Calculated properties

Task: estimate the PBEsol result for MgPb2HgTe4 [P2/m].
Answer: softest optical mode frequency at q = 0 (negative if unstable) 18.71 cm-1

Q: What does LDA give for Ni2AuGa [P4/mmm] (remark: doubtful: the average over energy may be far from the value at the Fermi level itself, and can even change the other way)?
A: The density of states within about 0.2 eV of the Fermi energy is 0.453 states/eV per atom and the average electron speed at the Fermi level is 2.237 10⁵ m/s.

Task: estimate the r2SCAN result for tetragonal ordered Cd0.6Zn0.4Te [#119].
Answer: mh* (harmonic average over directions) 0.221 m_0

Q: What does WC give for L12 Al3Y [Pm-3m]?
A: The softest optical mode frequency at q = 0 (negative if unstable) is 179.6 cm-1.

Task: estimate the EAM (force field) result for TiCu3 [Pm-3m] (remark: without LO-TO splitting).
Answer: highest phonon wavenumber at q = 0 (without LO–TO splitting) 294 cm-1

Task: estimate the r2SCAN result for tetragonal Co5Al4Ge [#123].
Answer: softest optical mode frequency at q = 0 (negative if unstable) 93.44 cm-1

Task: estimate the r2SCAN result for tetragonal Hf5Ta3V4 [#107].
Answer: density of states within about 0.4 eV of the Fermi energy 1.229 states/eV per atom, ω_max(Γ) of the simulation cell 271.9 cm-1 and formation energy referenced to the P4/nmm phases of Ta2V and Hf2V 59.30 meV atom⁻¹

Q: What does HSE06 give for cubic KNa2As [#225]?
A: The electron effective mass is 0.11 m_0.

Task: estimate the PBEsol result for tetragonal MgAg2SnSe4 [#82] (remark: without LO-TO splitting).
Answer: highest phonon wavenumber at q = 0 (without LO–TO splitting) 273 cm-1

Task: estimate the SevenNet-l3i5 (machine-learned potential) result for tetragonal Li2AgSO4F [#111] (remark: doubtful: the cell and its end members may not have kept one structure).
Answer: formation energy referenced to the P-43m phases of Ag3SO4F and Li3SO4F 46.92 meV atom⁻¹

Q: What does PBEsol give for Mg3GeN3 [R-3]?
A: The bulk modulus K is 68 GPa.

Task: estimate the r2SCAN result for Po3TeSe8 [C2] (remark: doubtful: it includes the strain energy of another functional's geometry).
Answer: formation energy referenced to the C2 phases of TeSe2 and PoSe2 4.904 meV atom⁻¹

Task: estimate the r2SCAN result for BeSiAs2 [Pna21].
Answer: electron effective mass 0.34 m_0

Q: What does TPSSh give for trigonal SnTiS2Se2 [#156] (at 6 GPa)?
A: The computed Eg (direct) is 0.507 eV.

Task: estimate the HSE06 result for rhombohedral Tl6Si5 [#167].
Answer: C44 26.96 GPa, Poisson's ratio (Voigt–Reuss–Hill average) 0.271, longitudinal acoustic velocity (polycrystalline average) 3.193 km s⁻¹, transverse wave speed cT in a polycrystalline solid 1.789 km s⁻¹ and Debye characteristic temperature from elastic data 201.4 K

Q: What does HSEsol give for NiRhAl2 [I-4m2]?
A: The computed Eg is 0.00 eV.

Task: estimate the r2SCAN result for rhombohedral Ba2MgAlBO6 [#160].
Answer: ΔEf -2.93 eV atom⁻¹

Task: estimate the r2SCAN result for orthorhombic SZO [#62] (+4.5% shear strain between [010] and [100]).
Answer: static dielectric constant κ 36.5
In experiments on unstrained SrZrO3 (Pnma), the static permittivity is 38 (ceramic, 293 K).

Q: What does MACE-MPA-0+D3(BJ) (machine-learned potential) give for trigonal CaVZnF6 [#149]?
A: The C44 is 47.39 GPa, the Poisson's ratio (Voigt–Reuss–Hill average) is 0.329, the longitudinal acoustic velocity (polycrystalline average) is 5.775 km s⁻¹, the transverse wave speed cT in a polycrystalline solid is 2.918 km s⁻¹ and the Debye characteristic temperature from elastic data is 408.3 K.

Task: estimate the HSE06 result for Ca3SeC3 [P-6m2] (+1% biaxial strain in the (0001) plane).
Answer: cell volume per atom 19.4 Å³ per atom

Q: What does r2SCAN give for tetragonal MgLaGa2 [#123]?
A: The cell volume per atom is 23.3 Å³ per atom.

Q: What does PBEsol give for monoclinic LaSc5O9 [#8] (-1.6% uniaxial strain along [010])?
A: The cell volume per atom is 11.7 Å³ per atom.

Q: What does PET-OMAD-S (machine-learned potential) give for trigonal Hf2TiPt9 [#164] (-1.5% biaxial strain in the (0001) plane) (remark: without LO-TO splitting)?
A: The highest phonon wavenumber at q = 0 (without LO–TO splitting) is 204 cm-1.

Task: estimate the SevenNet-0 (machine-learned potential) result for rhombohedral TiTa2VC3 [#160].
Answer: cell volume per atom 11.8 Å³ per atom